First-principles data

r2SCAN run on ZrMnIn3 (P2/m) (remark: not the ground state) finished: net spin moment = 0.8 μB per atom
r2SCAN run on L21 GdCu2In(110) surface, film thickness 4.6 Å finished: net spin moment = 1.9 μB per atom